Simulation summary

Hf-site Nb next to Hf-site Sr in monoclinic hafnium dioxide (in its lowest form at each charge) was studied in HSE06 (remark: not checked against measurements), where its ΔE^f (q = -1, E_F = E_v, hydrostatic, ΔV/V_0 = -1.5%) equals 184 meV, its ΔE^f (q = -1, E_F = E_v, hydrostatic, ΔV/V_0 = +1.5%) equals -187 meV, its formation enthalpy change of the defect in charge state -1 with -2% equibiaxial strain in the (001) plane, Fermi energy at the valence-band edge equals 444 meV, its formation enthalpy change of the defect in charge state -1 with +2% equibiaxial strain in the (001) plane, Fermi energy at the valence-band edge equals -460 meV, its ΔE^f (q = -1, E_F = E_v, σ ∥ [100], ε = -1%) equals 103 meV and its ΔE^f (q = -1, E_F = E_v, σ ∥ [100], ε = +1%) equals -111 meV.